Simulation summary

Sn2Ca2Li2Te5 in P-3m1; G0W0@r2SCAN (with r2SCAN's spin-orbit coupling added); theoretical smallest direct gap from G0W0 with spin-orbit coupling: 1.16 eV; smallest vertical gap minus band gap by single-shot GW including spin-orbit effects: 0.00 eV
Al5Zn6Mg4Li4NaTe20 in I-4, (122)-oriented surface; r²SCAN (remark: may be polar); specific surface energy: 0.41 J/m2
GaBe2GeSiN5 in C222_1; a fit to the RPA's screening (on r2SCAN's bands); inverse screening radius: 1.46 Å⁻¹
LiVO2(OH)2 in P21; r2SCAN+rVV10; net magnetic moment μ: 0.00 μB per atom
Zn5Pd2 in Ibam; r²SCAN; E_f: -0.34 eV per atom
TaN in P6_3/mmc; PBEsol; shear elastic modulus: 229 GPa; elastic modulus (E): 569 GPa; vs measured: TaN (hexagonal): Young's modulus = 590 GPa
Ni3Ta16Si4 in P422, He_i; r²SCAN (remark: in a cell of 23 atoms); E_b of one added He atom: -2.27 eV; V(host + one He atom) − V(host): 3.4 Å^3
Zn2Ni5NbSb2 in I4/mmm; r²SCAN (remark: the magnetic order is undecided); maximum local moment m_max: 0.30 μB; saturation magnetic polarisation J_s: 0.00 T; Fermi-level spin polarization magnitude: 0.00 %; magnetic energy difference ΔE = E_other − E_FM (lowest-energy other order): -2 meV per magnetic atom
Mo5Ge3 in I4/mcm; r²SCAN; E_f: -0.10 eV per atom
W7N9 in P6_3/mcm, no spin; r²SCAN; E_f: -0.46 eV per atom
MoBi12O20 in I23; PBEsol; volumetric mass density: 8.95 g/cc; energy relative to competing phases: 54 meV atom⁻¹; total DOS at the Fermi energy: 0.27 per eV per atom
Mo3Sc in P3m1; r²SCAN; net magnetic moment μ: 0.00 μB per atom